DFT results

Within r²SCAN, In2Ga2BAs5 [No. 160] (biaxial ε_∥ = -1.5%, (0001) plane) is found to have a lattice constant a of 3.961 Å, a lattice constant c of 50.17 Å, a density of 5.512 g/cm³, a mean distance to the nearest neighbour of 2.373 Å, a shortest distance from As to its first shell of neighbours of 2.054 Å and a longest distance from As to its first shell of neighbours of 2.631 Å.
Within GGA-PBEsol, CrMoCN [No. 156] (biaxial ε_∥ = -2%, (0001) plane) is found to have a lattice constant a of 2.726 Å, a lattice constant c of 5.454 Å, a density of 8.229 g/cm³, a mean distance to the nearest neighbour of 2.048 Å, a shortest distance from N to its first shell of neighbours of 2.024 Å and a longest distance from N to its first shell of neighbours of 2.144 Å.
UCo3 [No. 166] was studied in GGA-PBEsol, where its lattice constant a equals 4.712 Å, its lattice constant c equals 23.71 Å, its density equals 13.60 g/cm³, its mean distance to the nearest neighbour equals 2.453 Å, its shortest distance from U to its first shell of neighbours equals 2.720 Å and its longest distance from U to its first shell of neighbours equals 3.330 Å. Experiment gives it a = 4.849, c = 24.317 Å (PuNi3 type, X-ray diffraction).
Within r²SCAN, ordered Si2.5Ge1.5C [No. 8] (at 6 GPa) is found to have a lattice constant a of 11.84 Å, a lattice constant b of 3.505 Å, a lattice constant c of 8.723 Å, a density of 4.045 g/cm³, a mean distance to the nearest neighbour of 2.011 Å and a shortest distance from Si to its first shell of neighbours of 1.889 Å.
Within HSE, NiCdF6 [No. 148] is found to have a lattice constant a of 5.105 Å, a lattice constant c of 13.83 Å, a density of 4.549 g/cm³, a mean distance to the nearest neighbour of 1.831 Å, a shortest distance from F to its first shell of neighbours of 1.771 Å and a longest distance from F to its first shell of neighbours of 1.771 Å.
Within r²SCAN, Zr12AlGaO2 [No. 148] (biaxial ε_∥ = +0.5%, (0001) plane) is found to have a lattice constant a of 8.518 Å, a lattice constant c of 15.18 Å, a density of 6.388 g/cm³, a mean distance to the nearest neighbour of 2.376 Å, a shortest distance from O to its first shell of neighbours of 2.274 Å and a longest distance from O to its first shell of neighbours of 2.277 Å.
Within r²SCAN, Pb3SnSe2Te2 [P4/mmm] (+0.75% uniaxial strain along [110]) is found to have a lattice constant a of 4.479 Å, a lattice constant c of 12.71 Å, a density of 7.516 g/cm³, a mean distance to the nearest neighbour of 3.141 Å, a shortest distance from Te to its first shell of neighbours of 3.154 Å and a longest distance from Te to its first shell of neighbours of 3.187 Å.
PtNi2Ge4 [R-3m] (+1.2% biaxial strain in the (0001) plane) was studied in r²SCAN, where its lattice constant a equals 3.863 Å, its lattice constant c equals 25.24 Å, its density equals 9.210 g/cm³, its mean distance to the nearest neighbour equals 2.460 Å, its shortest distance from Pt to its first shell of neighbours equals 2.557 Å and its longest distance from Pt to its first shell of neighbours equals 2.603 Å.
Nb2Mo3N5 [No. 187] was studied in r²SCAN, where its lattice constant a equals 2.906 Å, its lattice constant c equals 14.23 Å, its density equals 8.673 g/cm³ and its mean distance to the nearest neighbour equals 2.192 Å.
HfMnCoRh [No. 216] was studied in r²SCAN, where its lattice constant a equals 6.194 Å, its density equals 11.05 g/cm³, its mean distance to the nearest neighbour equals 2.682 Å, its shortest distance from Hf to its first shell of neighbours equals 2.682 Å and its longest distance from Hf to its first shell of neighbours equals 2.682 Å.
W5Mo7 [No. 10] (biaxial ε_∥ = -1%, (001) plane) was studied in r²SCAN, where its lattice constant a equals 5.418 Å, its lattice constant b equals 4.434 Å, its lattice constant c equals 7.813 Å, its density equals 14.08 g/cm³, its mean distance to the nearest neighbour equals 2.708 Å and its shortest distance from Mo to its first shell of neighbours equals 2.706 Å.
Within r²SCAN, Ta4VMn5 [No. 123] (biaxial ε_∥ = +2%, (001) plane) is found to have a lattice constant a of 3.072 Å, a lattice constant c of 14.90 Å, a density of 12.39 g/cm³, a mean distance to the nearest neighbour of 2.627 Å, a shortest distance from Ta to its first shell of neighbours of 2.646 Å and a longest distance from Ta to its first shell of neighbours of 3.072 Å.